First-principles data

At the DFT (r2SCAN) level, Mn3FeCo4Sb2 [I4/mmm, No. 139] shows a heat of formation of -0.18 eV/atom.

According to DFT (r2SCAN), SrZr3N4 [C2/m, No. 12] has a magnetic moment of 0.00 μB/atom.

According to DFT (r2SCAN), the H interstitial (H_i) in PdSnTe [Pbca, No. 61] has a binding energy of an extra hydrogen atom to the host lattice of -0.71 eV, an effective volume of one added hydrogen atom of 7.6 Å3 and a ΔM_tot of the cell on adding one H atom of 0.00 Bohr magnetons.

According to DFT-PBEsol, NaSc6N2 [P-3m1, No. 164] has a maximum magnetic moment on an individual atom of 0.27 Bohr magnetons, a magnetic polarization J of 0.02 T and an absolute DOS spin polarization at EF of 1 %.

According to DFT (r2SCAN), YZrRe2Os2(130) surface [Cmc2_1, No. 36] has a specific surface energy of 2.62 J/m^2.

According to hybrid DFT (HSE06), BaAu2SnSe4 [Pban, No. 50] has a calculated VBM–CBM gap of 1.97 eV.

At the r2SCAN+rVV10 level, La12W4O25Cl10 [P1, No. 1] shows an elastic shear modulus of 51 GPa and a tensile modulus of 128 GPa.

According to DFT (r2SCAN), TiCu4Po4 [P-43m, No. 215] has a V/N of 26.2 Å³ per atom.

According to hybrid DFT (HSE06), PbTiO4 [I41md] has a V/N of 12.0 Å³ per atom.

At the DFT (r2SCAN) level, α-Ce(311) surface [Fm-3m, No. 225] shows a specific surface energy of 1.22 J/m^2.

At the r2SCAN+rVV10 level, tetragonal TlInSe2(110) surface shows a VBM depth below vacuum of 4.63 eV.

According to r2SCAN+rVV10, CsNb16Si4Te16 [I4/m] has an elongation of the equilibrium crystal shape of 8.35, an equilibrium morphology flatness of 1, a fraction of the Wulff shape covered by the predominant {hkl} family of 64 %, an average surface energy of the equilibrium crystal shape of 0.20 J/m^2, an E_form (5 nm NP) of -0.684 eV/atom and a sphericity (Wulff construction) of 0.62.